DFT results

When Si2H6(ads) → SiH3SiH2(ads) + H(ads) on MoSi2(112) (tetragonal, Si termination, Br precoverage 6.5 nm⁻²) (cell cross-section 1.24 nm^2) is calculated with optB88-vdW//rev-vdW-DF2 (remark: the same calculation in rev-vdW-DF2 missed its lab check on clean surfaces' barriers; the layer has a lower arrangement that the search missed; the surface itself rearranges), the apparent activation energy relative to the gas-phase reactant is 0.53 eV.
When a Si atom (bonded to 1 O at 1.60 Å and 3 Si at 2.33 to 2.53 Å; bonded to the added O; 0.5 Å into the Si from the interface) at a Si dangling bond (backed by three Si) with added O (charge -1; 0.1 Å into the amorphous HfO2 from the interface) in a stack of (001)Si/HfO2 structure is calculated with r2SCAN ΔSCF on HSE06 geometries (remark: atoms' shifts narrowly missed their lab check; one small model of the interface; the frozen core made Si's shifts 12% too large in test molecules), the Si 2p CLS vs. the average BE inside defect-free Si is 0.36 eV.
We ran rev-vdW-DF2 on the elementary step CCCC(CF3)O* → CCCC(CF2)O* + F* on the Al/Cu-terminated θ-CuAl2(101) surface (remark: this method missed its lab check; the surface itself rearranges) and found that its intrinsic activation energy of the surface step, from the adsorbed reactant is 0.39 eV.
When vanadium (V, which isn't a vacancy) on Al's site in zinc-blende AlP [F-43m] (with the pure elements as reservoirs) is calculated with HSE06 (remark: a hybrid suits this metal reservoir poorly; not checked against measurements), the formation energy with the Fermi level at midgap is 0.62 eV, the stable charge state q at midgap E_F is 0.00 e, the formation energy in the +1 charge state with the Fermi level at the valence band maximum is 0.53 eV, the formation energy in the 0 charge state with the Fermi level at the valence band maximum is 0.62 eV and the formation energy in the -1 charge state with the Fermi level at the valence band maximum is 2.67 eV.